Computed values

Mg3Ga2O6 (C2/m) by HSE06 hybrid DFT => enthalpy of formation -2.35 eV per atom